KMgAs (P63mc), Ag substituting for Mg, 1 in 8 / PBEsol / energy of substitution: 1.41 eV